First-principles data

NbAl3 (I4/mmm), Os on Nb's site / RPBE on r2SCAN geometries (remark: not checked against measurements) / heat of solution of osmium (references: bulk Os and bulk Nb) 1.32 eV
Au atom inserted into amorphous Al₂O₃, q = 0, ensemble mean over amorphous models, lowest-energy site in each / DD-PBE0 on r2SCAN geometries (remark: not checked against measurements; a learned potential made the glass) / formation energy with μ_Au set to the energy of an isolated Au atom 0.24 eV
Al1 Os1 (Pm3̄m), V_Al–Br complex, Br coordinated by 8 Os and 6 Al, vacancy formation energy included, Br from HBr releasing H₂, removed Al referenced to elemental Al / r2SCAN+rVV10 on rescaled r2SCAN geometries (remark: not checked against measurements) / solution energy E_sol excluding zero-point energy 5.91 eV / E_sol incl. r2SCAN ZPE 5.90 eV
Mo1 Si2 (I4/mmm), V_Si–Cl complex, Cl coordinated by 5 Mo and 9 Si, vacancy formation energy included, Cl from HCl releasing H₂, removed Si referenced to elemental Si / PBEsol on rescaled r2SCAN geometries (remark: not checked against measurements; vacancy energies converge slowly with the cell's size in this crystal) / solution energy E_sol excluding zero-point energy 4.29 eV / E_sol incl. r2SCAN ZPE 4.28 eV
a-Zr₂Al₂O₇, one Kr atom, guest in the most stable position of one cell, its centre 1.96 Å from the nearest atom of the empty glass, nearest guest–host pair Kr–O at 2.68 Å / PBE0-D3(BJ) on r2SCAN+rVV10 geometries (remark: not checked against measurements; a learned potential made the glass; bonds of the glass change) / solution energy (relative to the free gas, negative if bound) 1.76 eV
N1 V2 (P3̄1m), V_N–B complex, the lowest of the inequivalent N sites, B coordinated by 6 V, vacancy formation included, B supplied by B₂H₆ releasing H₂, removed N to the pure element / RPBE on rescaled r2SCAN geometries (remark: not checked against measurements) / solution energy E_sol excluding zero-point energy 1.76 eV / E_sol incl. r2SCAN ZPE 1.46 eV
Ni1 Si2 (Fm3̄m), Fᵢ, lowest-energy site, F coordinated by 8 Si and 6 Ni, relative to gas-phase F₂ / RPBE on rescaled r2SCAN geometries (remark: not checked against measurements) / solution energy E_sol excluding zero-point energy -0.04 eV / E_sol incl. r2SCAN ZPE -0.03 eV
Ir1 O2 (P4₂/mnm), Fe_{O}, element-rich limits at μi = μi(pure element) or where a vacancy formation energy reaches zero, other compounds neglected / RPBE on r2SCAN geometries (remark: not checked against measurements) / dissolution energy of Fe from bulk Fe (Ir-rich) 2.96 eV / dissolution energy of Fe from bulk Fe (O-rich) 3.87 eV
Al1 Ni1 (Pm3̄m), Ir_{Al}, element-rich limits at μi = μi(pure element) or where a vacancy formation energy reaches zero, other compounds neglected / optB86b-vdW on r2SCAN geometries (remark: not checked against measurements) / dissolution energy of Ir from bulk Ir (Ni-rich) 0.11 eV / dissolution energy of Ir from bulk Ir (Al-rich) 1.17 eV
W2C (P-31m), Hf on W's site / optB86b-vdW on r2SCAN geometries (remark: not checked against measurements) / heat of solution of hafnium (references: bulk Hf and bulk W) -1.41 eV
Ir atom inserted into amorphous Al₂SiO₅, charge state q = -1, electron chemical potential at midgap, average over the cells' most stable sites / r2SCAN (remark: not checked against measurements; a learned potential made the glass) / solution energy referenced to bulk Ir 4.51 eV / formation energy with μ_Ir set to the energy of an isolated Ir atom -2.59 eV
Al1 C1 V2 (P6₃/mmc), Auᵢ / optB86b-vdW on r2SCAN geometries (remark: not checked against measurements) / solution energy of Au relative to bulk Au 2.89 eV
Si2 Zr1 (Cmcm), Re_{Si}, energetically preferred site among the inequivalent ones / RPBE on r2SCAN geometries (remark: not checked against measurements) / heat of solution of rhenium (references: bulk Re and bulk Si) 2.14 eV
C1 Mo2 (Pbcn), Mg_{Mo}, element-rich limits at μi = μi(pure element) or where a vacancy formation energy reaches zero, other compounds neglected / RPBE on r2SCAN geometries (remark: not checked against measurements) / dissolution energy of Mg from bulk Mg (Mo-rich) 0.75 eV / dissolution energy of Mg from bulk Mg (C-rich) 0.48 eV
Al2 Pt1 (Fm3̄m), vanadium atom occupying an Al lattice site, element-rich limits at μi = μi(pure element) or where a vacancy formation energy reaches zero, other compounds neglected / r2SCAN (remark: not checked against measurements) / dissolution energy of V from bulk V (Pt-rich) -0.12 eV / dissolution energy of V from bulk V (Al-rich) 1.33 eV
Mo atom inserted into amorphous TiSi₂O₆, charge state q = +1, electron chemical potential at midgap, average over the cells' most stable sites / PBEsol on r2SCAN geometries (remark: not checked against measurements; a learned potential made the glass) / solution energy referenced to bulk Mo 1.64 eV / formation energy with μ_Mo set to the energy of an isolated Mo atom -5.47 eV
a-Y₂O₃, one H2 molecule, guest in the most stable position of one cell, its centre 1.78 Å from the nearest atom of the empty glass, nearest guest–host pair H–O at 1.99 Å / r2SCAN+rVV10 (remark: not checked against measurements; a learned potential made the glass; bonds of the glass change; for the intact gas, which may also react with the glass; counted from a lower form of the glass) / solution energy (relative to the free gas, negative if bound) 0.01 eV / zero-point energy (ZPE) contribution to the energy of solution 0.16 eV
C1 Ti1 (Fm3̄m), V_C–F complex, fluorine absorbed from gaseous F₂ at a site bordered by 6 Ti, counting the cost of creating the vacancy by moving one C to its elemental phase / PBEsol on rescaled r2SCAN geometries (remark: not checked against measurements) / solution energy E_sol excluding zero-point energy -3.40 eV / E_sol incl. r2SCAN ZPE -3.38 eV
Ru1 Ti1 (Pm3̄m), Zr_{Ti} / PBEsol on r2SCAN geometries (remark: not checked against measurements) / heat of solution of zirconium (references: bulk Zr and bulk Ti) 0.60 eV
an extra Mo atom in amorphous Al3O3N, charge +4, Fermi level at mid-gap, mean over cells' lowest sites / r2SCAN+rVV10 on r2SCAN geometries (remark: not checked against measurements; a learned potential made the glass; the glass settled further in some cells) / solution energy referenced to bulk Mo 5.02 eV / formation energy with μ_Mo set to the energy of an isolated Mo atom -0.97 eV
Al3 Ru2 (I4/mmm), Heᵢ, most stable position, referenced to gas-phase He / RPBE on rescaled r2SCAN geometries (remark: not checked against measurements) / solution energy E_sol excluding zero-point energy 4.30 eV / E_sol incl. r2SCAN ZPE 4.40 eV
W2N (I41/amd), Ca on W's site / r2SCAN (remark: not checked against measurements; the host's order may not be its lowest; the ideal crystal is unstable in this method) / heat of solution of calcium (references: bulk Ca and bulk W) -0.56 eV
C1 Nb1 (Fm3̄m), V_C–N complex, relative to the defect-free crystal, N adjacent to 6 Nb, NH₃ as N source and H₂ as by-product, pure C as reservoir for the removed C / RPBE on rescaled r2SCAN geometries (remark: not checked against measurements; the defect's cell may have distorted, which slightly raises its energy) / solution energy E_sol excluding zero-point energy 0.40 eV / E_sol incl. r2SCAN ZPE -0.03 eV
Ni2 Si1 (Pnma), Arᵢ, most stable position, referenced to gas-phase Ar / RPBE on rescaled r2SCAN geometries (remark: not checked against measurements; the whole cell distorts with the interstitial, so it may depend much on the cell's size; the small cell strains the interstitial, raising its energy) / solution energy E_sol excluding zero-point energy 10.61 eV / E_sol incl. r2SCAN ZPE 10.65 eV
N1 Ti2 (P4₂/mnm), Rh_{Ti} / RPBE on r2SCAN geometries (remark: not checked against measurements) / heat of solution of rhodium (references: bulk Rh and bulk Ti) 1.95 eV
N1 Nb1 (P6̄m2), Pdᵢ / PBEsol on r2SCAN geometries (remark: not checked against measurements) / solution energy of Pd relative to bulk Pd 11.09 eV
Co atom inserted into amorphous Nb₂O₅, charge state q = +1, electron chemical potential at midgap, average over the cells' most stable sites / PBEsol on r2SCAN geometries (remark: not checked against measurements; a learned potential made the glass; an electronic state is unsure) / solution energy referenced to bulk Co 0.43 eV / formation energy with μ_Co set to the energy of an isolated Co atom -5.39 eV
Ta (P42/mnm), interstitial C, most stable site, C next to 7 Ta, C taken from CH4 with release of H2 / PBEsol on rescaled r2SCAN geometries (remark: the same calculation in r2SCAN missed its lab check on heats of solution) / solution energy E_sol excluding zero-point energy 0.56 eV / E_sol incl. r2SCAN ZPE 0.01 eV
Ag (Fm3̄m), Bi_{Ag} / RPBE on r2SCAN geometries (remark: not checked against measurements) / solution energy of Bi relative to bulk Bi 0.48 eV
a-GeSe₂, one Cl2 molecule, guest in the most stable position of one cell, its centre 3.47 Å from the nearest atom of the empty glass, nearest guest–host pair Cl–Se at 2.85 Å / rev-vdW-DF2 on r2SCAN+rVV10 geometries (remark: not checked against measurements; a learned potential made the glass; for the intact gas, which may also react with the glass) / solution energy (relative to the free gas, negative if bound) -0.66 eV
N3 Nb4 (I4/mmm), Ga_{N}, most favorable crystallographically distinct site, rich conditions limited only by the pure elements or spontaneous vacancies, no other intermetallics or compounds included / r2SCAN (remark: not checked against measurements) / dissolution energy of Ga from bulk Ga (Nb-rich) 3.86 eV / dissolution energy of Ga from bulk Ga (N-rich) 6.03 eV
Hf1 N1 (Fm3̄m), Osᵢ / PBEsol on r2SCAN geometries (remark: not checked against measurements; it pushes an atom of N off its site) / solution energy of Os relative to bulk Os 10.88 eV